{"formula": "one Ga atom filling a single Ir vacancy 0.6 Å beneath the Si-terminated (011) facet of IrSi", "case": "axes b < a < c, Ga relaxes off the site", "xc": "RPBE on rescaled rev-vdW-DF2 geometries", "remark": "the same calculation in rev-vdW-DF2 missed its lab check on pure metals; reference state: a whole plane shifted sideways, so it may depend on the slab's size", "ΔE_seg (this site minus the equivalent site at 3.5 Å depth) [eV]": -0.52}
{"formula": "6-atom silver cluster on an unsupported MoS₂ monolayer with one out of 16 upper-layer S atoms missing", "case": "lowest form found, unreacted with the surface", "xc": "PBEsol", "remark": "the same calculation in r2SCAN+rVV10 missed its lab check", "energy per atom relative to the bulk metal [eV]": 0.99, "per-atom atomisation energy of the adsorbed cluster into gas-phase atoms, leaving the clean slab [eV]": 2.10}
{"formula": "hydroxylated m-HfO₂(1̄11) with 2.3 terminal and 2.3 bridging OH groups per nm²", "case": "band of the O-H stretch of hydrogen-bonded OH bonded to two Hf (the higher in wavenumber of 2 such; one mode per cell) at the reacting site after the step O-H* + Hf(OMe)4 → O-Hf(OMe)3* + MeOH, 1.3 nm² cell", "xc": "rev-vdW-DF2", "remark": "not checked against measurements; the product may have lower forms", "infrared intensity per cell for polarization perpendicular to the surface [km/mol]": 34}
{"formula": "nitrogen incorporated in place of oxygen in an amorphous oxide of In, Ga and Zn in the atomic ratio 1:4:1", "case": "at an O site originally bonded to Ga at 1.85 Å, Ga at 1.90 Å, Ga at 2.13 Å, Zn at 2.20 Å", "xc": "HSE06", "remark": "a learned potential made the glass; not checked against measurements, and a related check on crystals missed; a single hole may be bound too weakly; one site in one model", "E_c − ε(1-/0) [eV]": 1.12, "acceptor ionization energy (1-/0) [eV]": 1.75}
{"formula": "P21/c HfO₂ with 6.25% of the cations replaced by Ti", "case": "clamped to the polar phase's (001) plane at +1% biaxial strain, in its own lowest orientation, one quasi-random Hf30Ti2O64 cell", "xc": "r²SCAN+rVV10", "ρ [g cm⁻³]": 9.847, "effective phonon frequency of the polar modes [cm^-1]": 330}
{"formula": "ordered Hf₀.₅Zr₀.₅O₂", "sg": "Pc, No. 7", "case": "C incorporated on the O sublattice (C_O), polar orthorhombic phase, Hf and Zr in alternate (001) planes, charge -1, spin 1/2, on the O site with 2 Hf and 2 Zr at a mean 2.19 Å, about C1 symmetry, nucleus: Hf with 6 O at 2.08 to 2.31 Å and 1 C at 2.23 Å, 2.23 Å from the atom with the most spin", "xc": "HSE06", "remark": "this charge is never the stable one; the isotropic part lacks core polarization", "smallest-magnitude principal value of the ¹⁷⁷Hf hyperfine tensor [MHz]": 67.0, "intermediate-magnitude principal value of the ¹⁷⁷Hf hyperfine tensor [MHz]": 68.1, "¹⁷⁷Hf HFC principal value A_ii (greatest in magnitude) [MHz]": 102}
{"formula": "NH₂/NH-terminated amorphous Si₃N₄ (4.3 NH₂/nm², 4.3 NH/nm²)", "case": "reaction N-H* + MoO2Cl2 → N-MoO2Cl* + HCl at a full inhibitor layer of benzotriazole (bound by benzotriazole + NH2* → C6H4N3* + NH3; 3.4 per nm²), 1.16 nm² cell, gas at 10 Pa", "xc": "transition-state theory on optB88-vdW//r²SCAN+rVV10", "remark": "not checked against measurements; a higher saddle may lie on the way; an unconfirmed saddle; its edge-sharing tetrahedra may be unusually reactive; one patch of a glass that a learned potential made; the slab has a lower form; with estimated vibrations", "decadic logarithm of the rate coefficient in s⁻¹ for reaction out of the adsorbed state at 400 °C": 0.1}
{"formula": "amorphous InGaZnO4 (cooled at 270 K/ps)", "case": "O atom (bonded to 2 In and 1 Ga; 3.22 Å from the defect) at an O vacancy (charge 0; the missing O was bonded to 2 In and 1 Ga; nearest metals Ga at 1.6 Å, In at 1.7 Å, In at 2.5 Å, In at 3.5 Å and In at 3.5 Å)", "xc": "r2SCAN", "remark": "such values missed their lab check; a learned potential made the glass; the sign means little, as η is near 1", "nuclear quadrupole coupling constant C_Q of ¹⁷O [MHz]": 6.31, "electric field gradient asymmetry parameter": 0.92}
{"formula": "SiO(ads) → O(ads) + Si(ads) on Mo(110) with 10.7 O atoms per nm² preadsorbed", "case": "1.12 nm² cell", "xc": "r²SCAN+rVV10//rev-vdW-DF2", "remark": "the same calculation in rev-vdW-DF2 missed its lab check on clean surfaces' barriers; the layer has a lower arrangement that the search missed; the saddle has no imaginary mode on a rigid slab; the layer rearranges into a higher form than its reference, and a lower one may exist", "E_a from the adsorbed reactant [eV]": 0.74, "activation barrier for the back reaction starting from separately adsorbed products [eV]": 1.15, "change in transition-state energy from the clean surface, with both energies relative to the gas [eV]": 1.25}
{"formula": "Si(100)-(2×1):F with F–Si–Si–F dimers", "case": "surface F atom (bonded to Si; 0.5 Å below the adsorbate-free surface's top heavy atom) beside intact adsorbed MoO2Cl2, coverage 0.85 per nm²", "xc": "PBEsol ΔSCF on r²SCAN+rVV10 geometries", "remark": "its lab check passed, but had no case like this; a bond of the surface opens", "F 1s core-electron binding energy (CEBE) from the adsorbate-free substrate's vacuum level on a scale anchored to one measured line [eV]": 692.03}
{"formula": "Ni₂Si", "sg": "Pnma, No. 62", "case": "freestanding 0.18-nm-thick (010)-oriented thin film, 1 atomic layer", "xc": "r2SCAN", "remark": "this method missed its lab check on elements' work functions; magnetic here, unlike the bulk, perhaps spuriously", "Φ [eV]": 5.19}
{"formula": "pristine W(110)", "case": "reaction WOCl4 → WOCl3* + Cl* at a full inhibitor layer of butanethiol (bound by BuSH → C4H9* + S* + ½ H2; 2.7 per nm²), 1.48 nm² cell", "xc": "r²SCAN+rVV10", "remark": "not checked against measurements; the inhibitors move aside, over an unknown barrier", "reaction energy to the adsorbed products, relative to the separated reactants [eV]": -2.42}
{"formula": "OH-covered bixbyite-type In₂O₃(111) with 3.4 nm⁻² bridge-bonded OH, after one-for-one F-for-OH exchange of 2.3 OH nm⁻²", "case": "removal of one surface atom as InF3(g), 1.78 nm² cell", "xc": "r²SCAN+rVV10", "remark": "not checked against measurements; an upper bound", "removal energy at the easiest site found, with any ligands taken from the surface [eV]": 8.96}
{"formula": "the transition state of the gas-phase addition VOCl3 + NH3 → V(NH2)(OH)Cl3", "case": "singlet path", "xc": "ωB97X-D3(BJ)", "modulus of the imaginary frequency ω‡ [cm^-1]": 1183, "additional inter-reactant V–H bond distance [Å]": 1.91, "bond order (Mayer) of the additional V···H bonding interaction between the reactants": 0.14, "Hirshfeld fragment charge (first reactant) [e]": -0.08}
{"formula": "hydroxylated monoclinic ZrO2(-111), with 4.5 bridging OH per nm²", "case": "Hf atom (in C12H33HfN4; bonded to 4 N, and to 2 O of the surface) of reacted Hf(NEtMe)4 (turned into C12H33HfN4 (with H from the slab, on O and Zr)), coverage 0.75 per nm²", "xc": "HSE06 ΔSCF on r²SCAN+rVV10 geometries", "remark": "its lab check passed, but had no case like this; its calibration, in a metal, may not carry over; other products may be lower; less sure for a transition metal in a compound", "Hf 4f7/2 core-electron binding energy (CEBE) from the adsorbate-free substrate's vacuum level on a scale anchored to one measured line [eV]": 20.71}
{"formula": "gaseous C6HF5", "case": "name: pentafluorobenzene", "xc": "r²SCAN-D4//ωB97X-D3(BJ)", "adiabatic ionisation potential (AIP) [eV]": 9.16}
{"formula": "wurtzite GaN", "sg": "P63mc", "case": "B on Ga's site, charge 0, C3v symmetry, local vibrational mode: the 2nd highest of 4, degenerate", "xc": "r2SCAN", "remark": "may lie within the host's longitudinal optical band", "fraction of the mode's kinetic energy localized on the defect's B atom": 0.34, "kinetic energy distribution (KED) fraction for the more strongly contributing of 2 N atoms located 1.66 Å from the defect B": 0.12, "fraction of the mode's kinetic energy on an N atom 1.66 Å from the defect's B (smaller fraction of 2 such atoms)": 0.12, "normalized kinetic energy distribution (KED) weight in the mode for a neighboring N atom 1.68 Å away from the defect's B": 0.09, "angle between the c axis and the displacement of the defect B atom [deg]": 54}
{"formula": "TiN", "sg": "Fm-3m", "case": "step along [011] on the (100) surface, unreconstructed, one layer high, from the vicinal (7 -1 1) surface with terraces 10.4 Å wide, lowest-energy edge termination in PBEsol at midway chemical potentials, whose least coordinated atom is N with 3 neighbours, with 0.5 more N atoms per period than the crystal and its terraces would have", "xc": "PBEsol", "step relaxation energy per period (unrelaxed minus relaxed) [meV]": 686, "number of missing neighbors within 2.53 Å per step period, in excess of those of the terraces": 2, "step-edge repeat length [Å]": 2.98, "step height h [Å]": 2.11}
{"formula": "wz-GaN with Sc on 33.3% of all cation sites, added plane by plane to adjacent (0001) layers", "case": "stress-free, Ga32Sc16N48 cell, uniform polarization reversal through the layered hexagonal structure", "xc": "r2SCAN", "remark": "not checked against measurements", "activation barrier for ferroelectric switching [meV per formula unit]": 239.4, "end-point energy difference of the switching path (final minus initial) at fixed dopant arrangement [meV per formula unit]": -3.1}
{"formula": "methylated a-SiO₂ representing SiOCH, with surface densities of 2.8 nm⁻² for Si-CH₃ and 1.4 nm⁻² for OH", "case": "reaction OH* + benzotriazole → C6H4N3* + H2O, 1.45 nm² cell, gas at 10 Pa", "xc": "transition-state theory on ωB97M-V//r²SCAN+rVV10", "remark": "r2SCAN+rVV10 missed its lab check on sticking probabilities; one patch of a glass that a learned potential made; the slab may have a lower form", "log₁₀ of the net reaction rate per surface site (s⁻¹) at 150 °C, side reactions ignored": -8.9, "log₁₀ of the net reaction rate per surface site (s⁻¹) at 250 °C, side reactions ignored": -7.6, "log₁₀ of the net reaction rate per surface site (s⁻¹) at 350 °C, side reactions ignored": -6.7, "log₁₀ of the net reaction rate per surface site (s⁻¹) at 450 °C, side reactions ignored": -6.0}
{"formula": "zinc-blende Ge₀.₅Si₀.₅", "case": "Re incorporated on the Ge sublattice (Re_Ge)", "xc": "DD-RSH-CAM", "distance between Re and its nearest neighbor Si in the 0 charge state [Å]": 2.35, "Re off-site displacement, q = 0 [Å]": 0.10}
{"formula": "the reaction Al(CH3)Cl2* → Al(CH3)Cl* + Cl* on Ru(0001)", "xc": "rev-vdW-DF2", "remark": "this method puts whole depositions too far uphill; a bond is so stretched that an adsorbate may be little more than its pieces", "reaction energy with each species adsorbed separately [eV]": -0.09}
{"formula": "polar orthorhombic (Pca21) ZrO₂ with Ge on 6.25% of the cation sites", "case": "(111) film at -2% biaxial strain, one quasi-random Zr30Ge2O64 cell, uniform polarization reversal through the tetragonal structure", "xc": "r²SCAN+rVV10", "remark": "not checked against measurements", "end-point energy difference of the switching path (final minus initial) at fixed dopant arrangement [meV per formula unit]": -2.6, "spontaneous polarization P_s (half the switched charge along c) [μC/cm²]": 45.5, "out-of-plane P_s [μC/cm²]": 27.3}
{"formula": "c-BN", "case": "Cr incorporated on the B sublattice (Cr_B), charge +1, 2 unpaired electrons, no free-carrier scattering, 1e20 defects/cm³", "xc": "r²SCAN + T-matrix and Boltzmann transport", "remark": "this method missed its lab check on dopants that give free carriers; the defect's scattering is probably a little low; leaves out scattering by the defect's spin or reorientation", "lattice thermal conductivity κ_L at 200 K [W/m·K]": 546, "lattice thermal conductivity κ_L at 400 K [W/m·K]": 313, "lattice thermal conductivity κ_L at 600 K [W/m·K]": 262}